Within LDA on r2SCAN+rVV10 geometries, a substrate-free brookite-type TiO2 film ((100) orientation, 6 cation layers) (indices for (a, b, c) = (9.2, 5.4, 5.1) Å, 1 NH3(ads) per 28 Å² on each side) (remark: not checked against measurements; these methods wrongly put other TiO2 phases below rutile) is found to have an energy with respect to bulk rutile (P42/mnm) and gas-phase NH3 at 0 K of 28.9 meV per cation and an energy of the parent bulk crystal relative to bulk rutile (P42/mnm) of -31.7 meV per cation.